Calculated properties

1. indium copper oxide In3Cu5O4 [C2/m], 5 GPa: MACE-MPA-0 (machine-learned potential) volume 15.0 Å³ per atom
2. TiSi2O6 [C222], (001) in-plane biaxial strain of +2%: LDA volume 15.4 Å³ per atom
3. GeSi5N8 [I-4], uniaxially strained by +1.5% along [110]: SevenNet-l3i5 (machine-learned potential) volume 10.1 Å³ per atom
4. scandium indium nitride ScInN2 [R-3m], uniaxially strained by +3% along [0001]: PBEsol volume 12.2 Å³ per atom